magnesium indium nitride (Mg3InN) (Pm-3m) by derived from our DFT code (r²SCAN) and from the RPA on formation and cohesion (on r²SCAN's orbitals) => RPA–DFT formation energy discrepancy 0.038 eV/atom
ruthenium monoboride (F-43m) by derived from VASP (r²SCAN) and from the RPA on formation and cohesion (on r²SCAN's orbitals) => RPA–DFT formation energy discrepancy 0.17 eV/atom